compound; symmetry; case; theory; remark; result
BaAuIn2Si; I4mm; neutral Ba vacancy, 25-atom cell, from the pure elements; PBEsol; doubtful; E_form 3.45 eV
Bi2AgPd9; P4/mmm; -; r2SCAN; -; "lattice parameter a 4.055 Å; c lattice constant 12.13 Å"
La2Cs2SSe3; P3m1; As_Se (site 2 of 3), 16.7% As; r2SCAN; doubtful; maximum local spin moment 0.680 Bohr magnetons
Al2GaNi4Y; R-3m; (10-10) surface, 3.5 Å film; HSEsol; -; calculated electronic band gap 0.00 eV
VSr3N3; Cmcm; Vac_Sr (q = 0) (site 2 of 2), 28-atom cell; HSE06; doubtful; calculated widest gap in the density of states around E_F 0.631 eV
Mn4MoV5; P4/mmm; -; HISS; -; near-Fermi-level density of states (DOS, window half-width ≈ 0.2 eV) 0.334 states/eV per atom
BiCaBaBr; R-3m; -; PBEsol; -; mean atomic volume 38.2 Å3/atom
YSeO3F; P21/c; H_O (3-fold site), 1 in 12; PBEsol; -; net μ_spin per cell 1 Bohr magnetons
SnZn6Ag6; C2/m; V_Ag (q = 0) (site 1 of 3), 26-atom cell; SCAN+rVV10; -; near-Fermi-level density of states (DOS, window half-width ≈ 0.4 eV) 0.275 states/eV per atom
In3BiTe6; P21/m; -; rVV10; -; "near-Fermi-level density of states (DOS, window half-width ≈ 0.4 eV) 0.259 states/eV per atom; Voigt–Reuss–Hill shear modulus 9.35 GPa; modulus of elasticity (Hill average) 25.07 GPa; Poisson's ratio (Hill) 0.340"
ZnAgZr4; P4/mmm; Zn_Zr (q = 0) (13-fold site), 24-atom cell; r2SCAN; -; near-Fermi-level density of states (DOS, window half-width ≈ 0.4 eV) 0.686 states/eV per atom
SnCo2Y2; P2/m; -; LDA; -; net magnetization 0.27 μB per atom
BaCaO2; Pnma; Y substituting for Ba, 1 in 8; r2SCAN; -; "lattice parameter a 6.186 Å; b-axis length 3.713 Å; c lattice constant 12.09 Å; ⟨d⟩ from the doped site to its 7 NNs 2.597 Å; per-atom volume change ΔV/V_0 -1.466 %"
Al2AuZr2; P4/mbm; (100) surface, 19.7 Å film; r2SCAN; -; vacuum work function 3.78 eV
Pt3RhNb4; P4/mmm; -; PBEsol; -; near-Fermi-level density of states (DOS, window half-width ≈ 0.4 eV) 0.702 states/eV per atom
Al3Ir2Ca2; C2/m; V_Ca (q = 0), 28-atom cell; HSE12; -; near-Fermi-level density of states (DOS, window half-width ≈ 0.4 eV) 0.357 states/eV per atom